First-principles data

Task: estimate the RPBE on rescaled rev-vdW-DF2 geometries result for one antimony atom incorporated in delta-phase Ni2Si at the silicon lattice site 3.1 Å below the (100) surface terminated by nickel (c > a > b cell setting) (remark: the same calculation in rev-vdW-DF2 missed its lab check on pure metals).
Answer: segregation energy E_seg with respect to the same type of site at a depth of 3.5 Å (negative if this site is favoured) -0.01 eV

Q: What does PBEsol on r2SCAN geometries give for F interstitial at the (111) intrinsic stacking fault in copper (Cu) [No. 225] (remark: not checked against measurements)?
A: The defect–fault interaction energy at the energetically preferred fault site, negative if attractive is -0.246 eV.

Q: What does r²SCAN give for O on N's site at the I2 stacking fault on (0001) in AlN [P63mc] (charge +1) (remark: not checked against measurements)?
A: The dopant segregation energy at the site closest to the fault plane, taken from the side of the polar fault with the lower dopant energy, negative values meaning segregation is favored is 0.225 eV and the dopant segregation energy at the most favorable site near the fault, taken from the side of the polar fault with the lower dopant energy, negative values meaning segregation is favored is 0.021 eV.

Task: estimate the RPBE on rescaled rev-vdW-DF2 geometries result for Co/Si-terminated CoSi(100) with one Co atom 3.0 Å below the surface replaced by Mg (remark: the same calculation in rev-vdW-DF2 missed its lab check on pure metals).
Answer: segregation energy E_seg with respect to the same type of site at a depth of 4.3 Å (negative if this site is favoured) -0.39 eV

Q: What does PBEsol on r2SCAN geometries give for Sc on Ga's site at the inversion domain boundary of the type IDB* on (10-10) in GaN [P63mc] (charge 0) (remark: not checked against measurements)?
A: The ΔE_seg (site adjacent to the fault plane, nearest position, negative = segregation favored) is -0.123 eV.

Q: What does RPBE on r2SCAN geometries give for Ta on Mo's site at the top of the slip by 1/2[1-11] on (110) in Mo [Im-3m] (remark: not checked against measurements)?
A: The ΔE_seg (site adjacent to the fault plane, nearest position, negative = segregation favored) is 0.024 eV and the minimum segregation energy among sites near the fault, negative if attractive is 0.012 eV.

Q: What does r²SCAN give for Co_Rh at the unstable stacking fault along the 1/6[11-2] slip path on (111) in elemental rhodium (Rh) [No. 225] (remark: not checked against measurements)?
A: The ΔE_seg (site adjacent to the fault plane, nearest position, negative = segregation favored) is -0.060 eV and the Δγ per 1% of sites (dilute random solution estimate) is -5.0 mJ/m².

Task: estimate the r²SCAN result for Hf on Al's site at the antiphase boundary on (112) in RuAl [Pm-3m] (with a shift of 1/2[11-1], after sliding sideways from the ideal structure) (remark: not checked against measurements).
Answer: ΔE_seg (site adjacent to the fault plane, nearest position, negative = segregation favored) 0.222 eV and minimum segregation energy among sites near the fault, negative if attractive 0.099 eV